First-principles data

- Co₃Ni₂Pt (Cmmm): DFT-r2SCAN total magnetic moment per atom 1.27 μ_B/atom
- As₂S₃ (C2/c): DFT-r2SCAN electronic contribution to the dielectric constant from r2SCAN 6.03 [measured: As2S3 (phase not stated): electronic permittivity = 7.5]
- La₂W₂O₉(321) surface (I2₁3): DFT-r2SCAN (remark: perhaps lowered by a distortion) surface energy per unit area 0.86 J/m^2
- Cs₂VSbO₆ (Pnma), temperature: 900, bands: hse06, carriers: electrons, doping: 19: strained cells' stresses (r2SCAN) longitudinal elastic modulus (AMSET input) 60 GPa
- Na₂UF₆ (P3̄): r2SCAN+U ΔHf -3.62 eV per atom
- Cd2GaF7 (Pnma): G0W0 from r2SCAN, before the exciton one-shot GW bandgap before subtracting the exciton binding energy 7.42 eV
- Sc2(CN2)3 (R-3c): DFT-r2SCAN (remark: without LO-TO splitting) highest phonon wavenumber at q = 0 (without LO–TO splitting) 2279 1/cm
- SrCu₄As₃ (P4/mmm): DFT-r2SCAN ΔHf -0.37 eV per atom
- TlBiZr₂Se₆ (R3̄): DFT-r2SCAN smallest principal value of the conduction-band effective mass tensor 2.26 m_e, largest principal value of the conduction-band effective mass tensor 2.39 m_e, splitting between the lowest and next conduction bands at the conduction band minimum 0.17 eV, minimum energy separation to the next conduction band for states near the CBM 0.02 eV, energy separation between the CBM and the opposite-spin conduction band edge 0.00 eV, mh* along the lightest direction 0.74 m_e
- ZnIn₂SnO₆ (R3): MPB, on r2SCAN with the gap of HSE06 smallest centre-to-centre separation of a waveguide pair at λ = 633 nm 1095 nm
- LiAgAl2Se4 (I-4), (102) surface: r2SCAN+rVV10 surface energy per unit area 0.65 J/m^2
- CaScHf₄Pt₄Cu₂Sn₅Sb (P3m1), temperature: 300: Boltzmann equation in the hybrid HSE06 average frequency-normalised phonon broadening at 300 K at the HSE06 level 0.6 %, ratio of coherences' conductivity κC to total lattice thermal conductivity at 300 K (Boltzmann equation, HSE06) 2.11 %